{"compound": "SiBr4* → SiBr3* + Br* on Si-terminated Mo3Si(110) with 11.8 Si/nm² preadsorbed", "system": "slab cell with a surface area of 1.35 nm²", "method": "harmonic transition-state theory on optB88-vdW//rev-vdW-DF2", "remark": "the same calculation in rev-vdW-DF2 missed its lab check on clean surfaces' barriers; the saddle is mainly another motion than the bond's breaking", "log10 k_f(200 °C) in s⁻¹": 8.0, "log10 k_f(300 °C) in s⁻¹": 8.8, "log10 k_f(400 °C) in s⁻¹": 9.4, "reactive sticking coefficient at 300 °C (log10)": -2.0}
{"compound": "Ga-Zn-O in the amorphous phase (Ga:Zn at. ratio 2:1)", "system": "10 O atoms (those within 4 Å of the defect) at an O vacancy (charge +2; the missing O was bonded to 2 Ga and 1 Zn; nearest metals Ga at 2.0 Å, Ga at 2.4 Å, Zn at 2.9 Å, Ga at 3.0 Å and Zn at 3.7 Å)", "method": "r2SCAN", "remark": "not checked against measurements; a learned potential made the glass; includes a lasting rearrangement of the glass; without the cell's charged background, about 0.2 eV higher per unit of positive charge", "mean initial-state ΔE_B(O 1s) relative to the same atoms with no defect [eV]": 0.27}
{"compound": "perovskite SrTiO3 with 4 Ba for Sr in 8 formula units", "system": "one quasi-random cell, (110) film at 0% biaxial strain, space group Cc, pseudocubic axes a ≤ b, single domain at 0 K and fixed strain", "method": "PBEsol", "remark": "the same calculation in r2SCAN+rVV10 missed its lab check; functionals disagree over twofold along one direction; for one orientation of the dopants; the cell is polar, so this may be a frozen ferroelectric's response; omits the quantum motion that keeps real SrTiO3 non-polar", "Tr(ε_static)/3": 109, "zero-frequency dielectric constant for E ⊥ film plane": 85.4, "static k-value in the a direction": 109, "zero-frequency dielectric constant for E ∥ b": 109, "static ε_r along c": 109}
{"compound": "α-quartz silicon dioxide", "space_group": "P3221", "system": "F substitutional on O adjacent to a Sn substitutional on Si, μ_tot(q = 0) = 1 μB, μ_tot(q = -1) = 0 μB, q = 0 in a metastable atomic configuration", "method": "DD-r²SCAN", "remark": "it has rearranged away from the named sites; one vibration describes it poorly; such barriers missed their lab check, and real ones can be far lower", "E_b,n (classical, CC diagram, q = 0 before capture) [eV]": 2.02, "Marcus activation energy for electron capture by the defect in charge state 0 [eV]": 1.43}
{"compound": "Ga-Zn-O in the amorphous phase (Ga:Zn at. ratio 1:1)", "system": "Ga atom (bonded to 5 O; 3.98 Å from the defect) at an O vacancy (charge +2; the missing O was bonded to 4 Zn; nearest metals Zn at 2.3 Å, Zn at 2.5 Å, Zn at 2.7 Å, Zn at 2.7 Å and Ga at 3.3 Å)", "method": "r2SCAN", "remark": "not checked against measurements; a learned potential made the glass; without the cell's charged background, about 0.2 eV higher per unit of positive charge; with the core hole its sign may differ", "initial-state Ga 1s binding energy relative to the average for gallium in the defect-free film [eV]": 0.41, "initial-state chemical shift of the Ga 1s XPS binding energy from the same atom's defect-free value [eV]": 0.31}
{"compound": "Ga2O3 in the amorphous phase", "system": "O atom (bonded to 3 Ga; 2.70 Å from the defect) at an O vacancy holding one H (charge -1; as H on metal; the missing O was bonded to 3 Ga; nearest metals Ga at 1.7 Å, Ga at 1.9 Å, Ga at 2.1 Å, Ga at 3.1 Å and Ga at 3.3 Å)", "method": "r2SCAN", "remark": "not checked against measurements; a learned potential made the glass; metals trap two of the electrons; includes a lasting rearrangement of the glass; without the cell's charged background, about 0.2 eV higher per unit of positive charge; with the core hole its sign may differ", "initial-state O 1s binding energy relative to the average for oxygen in the defect-free film [eV]": 0.47, "initial-state chemical shift of the O 1s XPS binding energy from the same atom's defect-free value [eV]": 0.22}
{"compound": "zincblende gallium(III) phosphide", "space_group": "F-43m", "system": "Si substitutional on P, lowest-energy configuration for each charge state", "method": "DD-r²SCAN", "remark": "not checked against measurements", "principal value of the isotropic elastic dipole tensor, P, for q = -1 and E_F = E_VBM (positive = expansive) [eV]": 2.2}
{"compound": "pristine Ru(0001)", "system": "C atom (in C14H17Ru; bonded to H, 2 C and Ru, and to Ru of the surface; one of 2 alike) of the adsorbed product of the step Ru(EtCp)2 → C14H17Ru* + H* (Ru(EtCp)2 dissociates at a C-H bond of an ethyl's CH3), surface coverage 0.99 nm⁻²", "method": "r²SCAN ΔSCF on r²SCAN+rVV10 geometries", "remark": "not checked against measurements; the product may have lower forms", "core-level C 1s binding-energy shift (relative to C bonded to H, 2 C and Ru in gaseous Ru(EtCp)2, the lower in binding energy of 2 such, after adding the adsorbate-free surface's work function) [eV]": 0.38, "initial-state part of the C 1s shift (relative to C bonded to H, 2 C and Ru in gaseous Ru(EtCp)2, the lower in binding energy of 2 such, after adding the adsorbate-free surface's work function) [eV]": 2.50, "final-state (screening) part of the C 1s shift (relative to C bonded to H, 2 C and Ru in gaseous Ru(EtCp)2, the lower in binding energy of 2 such, after adding the adsorbate-free surface's work function) [eV]": -2.12}
{"compound": "the aqueous cleavage of the Al-As bond of Al(OH)2(H2O)-AsH2 (a cluster model of AlAs) by HF", "system": "3 further explicit waters, etchant at 1 mol/L, a path on which the metal first binds the new group", "method": "r²SCAN-D4/SMD//B3LYP-D4", "remark": "this method missed its lab check; the change with temperature is unreliable; the metal has fewer neighbors than in many solids, so may react far more easily than its film; the metal may hold too few waters; ωB97M-V's barriers on metals are below measured ones", "log10 of the Eyring rate constant per bond (s⁻¹) at 80 °C and 1 M etchant": 6.8}
{"compound": "GaN with SiO2 films on its polar faces", "system": "Si atom (bonded to 3 O at 1.62 to 1.64 Å and 1 Si at 2.39 Å; 1.7 Å from the defect's centre; 4.3 Å into the amorphous SiO2 from the interface at the N face (000-1) of GaN) at an O vacancy (charge 0; 2.7 Å into the amorphous SiO2 from the interface at the N face (000-1) of GaN) in a stack", "method": "PBEsol ΔSCF on HSE06 geometries", "remark": "atoms' shifts narrowly missed their lab check; one small model of the interface; the frozen core made Si's shifts 12% too large in test molecules", "ΔE_B(Si 2p) relative to the same atom in the defect-free system [eV]": -0.58, "initial-state contribution to the Si 2p core-level shift relative to the same atom without the defect [eV]": -0.04, "core-hole screening contribution to the Si 2p shift with respect to the same atom in the absence of the defect [eV]": -0.54}
{"compound": "WC (tungsten carbide)", "space_group": "P-6m2", "system": "Fe dissolved, element-rich limits at μ_i = μ_i(pure element) or where a vacancy formation energy reaches zero, other compounds neglected", "method": "PBEsol on r²SCAN geometries", "remark": "not checked against measurements", "Q_int (equilibrium, W-rich, from the most stable site) [eV]": 6.72, "Q_int (equilibrium, C-rich, from the most stable site) [eV]": 7.21}
{"compound": "single cobalt adatom on the (110) surface of tantalum whose outermost layer is 25 at.% cobalt", "method": "transition-state theory on PBEsol", "remark": "not checked against measurements; a lower route may have been missed; it's partly embedded in the top layer; functionals disagree on its spin; the added element's arrangement is assumed; the prefactor is assumed, and may be tenfold off; only a scale, as the barrier is under 3 kT", "exchange rate per path with a surface atom at 25 °C [s⁻¹]": 1.6e+12, "exchange rate per path with a surface atom at 100 °C [s⁻¹]": 2e+12, "exchange rate per path with a surface atom at 250 °C [s⁻¹]": 2.7e+12, "exchange rate per path with a surface atom at 400 °C [s⁻¹]": 3.2e+12}